crystal & system & method & remark & result \\
\hline
a-HfO$_{2}$ (6.7 OH/nm²) & reaction O-H* + SiH3Cl → O-SiH3* + HCl, 10 Pa gas pressure, 1.19 nm² cell & transition-state theory on HSE06-D3(BJ)//r2SCAN+rVV10 & r2SCAN+rVV10 missed its lab check on sticking probabilities; a lower path may exist; one patch of a glass that a learned potential made; other bonds change too & Arrhenius activation energy of the reaction from the adsorbed state at 250 °C 1.04 eV; log10 of the rate constant from the adsorbed state in s⁻¹ at 250 °C 3.2; log10(k$_{rev}$/s⁻¹) at 250 °C 4.0; log10 γ (γ = reaction probability per collision) at 250 °C -7.0 \\
clean TiN(100) surface & reaction [C6H6N]* + W(CO)6 → [C6H6N]W(CO)5* + CO at a full inhibitor layer of aniline (bound by aniline → C6H6N* + ½ H2; 4.5 per nm²), 10 Pa gas pressure, 1.78 nm² cell & transition-state theory on rev-vdW-DF2//r2SCAN+rVV10 & not checked against measurements; from a constrained structure, not a true saddle; its electronic state is in doubt; with estimated vibrations & log10 of the rate constant from the adsorbed state in s⁻¹ at 250 °C -43.4 \\
bare W(110) & tetrakis(dimethylamido)hafnium adsorbed on a full inhibitor layer of dichlorodimethylsilane (bound by SiMe2Cl2 → SiC2H6* + 2 Cl*; 2.0 per nm²), 1.48 nm² cell & r2SCAN+rVV10 & the inhibitors move aside, over an unknown barrier & shortest distance from the molecule's H to the surface's W 2.26 Å; z(Hf, precursor) − z(top heavy atom, undisturbed layer) 2.0 Å; adsorbate net charge from Bader analysis 0.05 e \\
amorphous SiO2 with 4.1 OH per nm² & reaction [C8H17O3P]H* + Hf(NMe2)4 → [C8H17O3P]Hf(NMe2)3* + HNMe2 (Hf(NMe2)4 = tetrakis(dimethylamido)hafnium) at a full inhibitor layer of octylphosphonic acid (bound by OctPO3H2 + OH* → PC8H18O3* + H2O; 4.1 per nm²), 1.45 nm² cell, gas at 10 Pa & transition-state theory on HSE06-D3(BJ)//r2SCAN+rVV10 & not checked against measurements; a product has no bond to the surface, and might desorb; one patch of a glass that a learned potential made; other bonds change too; the slab has a lower form; with estimated vibrations & log₁₀ of the net reaction rate per surface site (s⁻¹) at 150 °C, side reactions ignored -23.6; log₁₀ of the net reaction rate per surface site (s⁻¹) at 250 °C, side reactions ignored -20.2; log₁₀ of the net reaction rate per surface site (s⁻¹) at 350 °C, side reactions ignored -17.8 \\